Calculated properties

1. Ga at the Σ11 (332)[1-10] symmetric tilt grain boundary in bcc Mo, one solute atom per 0.93 nm²: r²SCAN (remark: not checked against measurements) surface segregation energy from a substitutional site in bulk Mo, solute at its most stable site on either fracture surface (negative if bound) -1.47 eV
2. monolayer H-WTe2 on a polar monolayer of CuInP2S6, √3×√3 on 1×1 cells, rotated by 30°, the polar layer strained to fit, the polar layer's dipole away from H-WTe2, which lies on its side without the Cu: optB86b-vdW (remark: not checked against measurements; sensitive to the choice of valence shells) interlayer binding energy 22.62 meV Å⁻², interlayer distance between facing atomic planes 3.290 Å
3. monoclinic HfO2 [P21/c], In on Hf's site next to Si on Hf's site, charge 0, spin 1/2, about C1 symmetry, nucleus: Si with 5 O at 1.67 to 1.84 Å, part of the defect, 1.73 Å from the atom with the most spin: PBEsol on HSE06 geometries (remark: a lower, rearranged state exists) Voronoi atomic spin population ρ -0.002 electrons
4. N at a subsurface interstitial site of Si-terminated NbSi2(10-12), the most weakly bound atom of an adsorbed layer of 4.9 N atoms/nm² (5 per cell), with the others left on the surface, most stable site up to 2.15 Å deep: rev-vdW-DF2 maximum host-atom displacement induced by all N atoms in the cell 1.37 Å, host-lattice strain energy per cell due to all N atoms 3.89 eV
5. RuTi [Pm-3m], C migration by the interstitial mechanism: RPBE + harmonic transition-state theory on rescaled r²SCAN geometries and vibrations (remark: not checked against measurements) common logarithm of the diffusion constant in m² s⁻¹ at 100 °C -29.4, common logarithm of the diffusion constant in m² s⁻¹ at 400 °C -19.2, common logarithm of the diffusion constant in m² s⁻¹ at 800 °C -14.4, apparent activation energy of the diffusion coefficient at 400 °C 1.71 eV, common logarithm of the diffusion frequency factor D₀ in m²/s at 400 °C -6.4
6. bare Nb(110) substrate, ordered monolayer of the thiol C12H26S (R-SH → RS* + ½ H2, R = dodecyl): rev-vdW-DF2 (remark: this kind of calculation missed its lab check) optimal packing density among 3.72, 4.34 and 5.21 (lowest energy per molecule) 4.34 molecules/nm²
7. a-InGaZnO (In:Ga:Zn = 5:1:3), Ga atom (bonded to 4 O at 1.82 to 1.89 Å), defect-free, quenched sample 6: LAK on r²SCAN geometries (remark: such values missed their lab check; a learned potential made the glass) C_Q (e²qQ/h) of ⁷¹Ga 20.9 MHz
8. OH/H2O (3:1) on AlN(0001), one ligand per top Al atom, recoil ejection of H from the surface, kick along the outward normal to the H atom, which has 1 H-O bond to the surface and is outermost, 1.00 nm² cell at 0 K, one trajectory after a recoil of 6.205 eV: r²SCAN molecular dynamics normal kinetic energy of the H atom at 1.64 fs 4.32 eV, normal kinetic energy of the H atom at 3.81 fs 1.59 eV, normal kinetic energy of the H atom at 8.42 fs 0.33 eV, normal kinetic energy of the H atom at 15.3 fs 0.28 eV, normal kinetic energy of the H atom at 21.46 fs 0.28 eV, normal kinetic energy of the H atom at 28.45 fs 0.26 eV
9. amorphous oxide of In and Ga in the atomic ratio 1:1, O atom (bonded to 2 In and 2 Ga; 2.65 Å from the defect) at an O vacancy with one H 4.3 Å away (charge -1; as H on metal; the missing O was bonded to 1 In and 2 Ga; the metals nearest to the vacant site are Ga at 1.6 Å, Ga at 1.7 Å, In at 1.8 Å, Ga at 2.7 Å and Ga at 4.2 Å): r²SCAN (remark: such values missed their lab check; a learned potential made the glass; metals trap two of the electrons, and in HSE06 such forms are almost never as stable as charge +1) C_Q (e²qQ/h) of ¹⁷O 2.37 MHz, asymmetry parameter η of the electric field gradient tensor 0.64
10. amorphous La2Si2O7, reaction Si-O + H2S → Si-SH + H-O of one molecule with one Si-O bond, at one 1.65 Å bond picked for a low transition state, with the attacked Si bonded to 4 O, and the leaving O to 1 Si and 2 La at angles of 96° and 108° to the bond, in the product: r²SCAN+rVV10 (remark: a learned potential made the glass; other bonds change too; the molecule falls apart with no barrier; the attacked bond doesn't fully break) distance between the attacked Si and the leaving O 1.70 Å, distance between the attacked Si and the S of the molecule 2.46 Å, S(molecule)–H(transferred) distance 2.58 Å, distance between the leaving-group oxygen and the transferring hydrogen 1.02 Å
11. rock salt Zn0.67Mg0.33O with uncompensated vacancies on 4.17% of the O sites, stress-free, one quasi-random Zn32Mg16O46 cell: LDA (remark: not checked against measurements) a lattice parameter 4.189 Å
12. VN [P-6m2, hexagonal], vacancy-mediated migration of titanium, on V's site, paired with a vacancy of V: optB86b-vdW on r²SCAN geometries (remark: not checked against measurements) solute–vacancy binding energy (positive = attractive) 0.33 eV